Computed values

PdNb₄Ta₃ (Pmmm) by DFT-r2SCAN -> average Bader volume per Ta atom 18.3 Å3, average Bader volume per Nb atom 16.5 Å3, average Bader volume per Pd atom 19.8 Å3
MgMn₂P₂O₈ (C2/c) by r2SCAN+U -> average Bader volume per Mg atom 5.2 Å3, average Bader volume per Mn atom 10.8 Å3, average Bader volume per P atom 2.8 Å3, average Bader volume per O atom 14.8 Å3
Al₂ZnPt₂ (P3̄m1) by DFT-r2SCAN -> average Bader volume per Pt atom 27.9 Å3, average Bader volume per Zn atom 11.6 Å3, average Bader volume per Al atom 6.2 Å3
C₆H₁₈HgMnN₄Sb₂Se₅ (P1̄) by r2SCAN+rVV10 -> average Bader volume per N atom 12.2 Å3, average Bader volume per H atom 5.5 Å3, average Bader volume per Hg atom 25.4 Å3, average Bader volume per Mn atom 12.9 Å3, average Bader volume per Sb atom 27.2 Å3, average Bader volume per C atom 7.6 Å3